Computed values

r2SCAN+rVV10 run on Bi4As3S (Pm) finished: C_abs/V of a small sphere in water (400–700 nm) = 6.6 μm²/μm³, C_abs/V of a small sphere in water (700–1350 nm) = 2.3 μm²/μm³
r2SCAN+U run on K3CaPu2O6 (C2/m) finished: plasma frequency = 0.48 eV, √⟨v_F²⟩ = 0.72 ×10⁵ m/s, interconnect figure of merit ρλ = 183 ×10⁻¹⁶ Ω m², minimum plasma frequency = 0.10 eV, maximum Drude plasma frequency = 0.80 eV, product of resistivity and electron mean free path along the most favourable axis = 68.6 ×10⁻¹⁶ Ω m²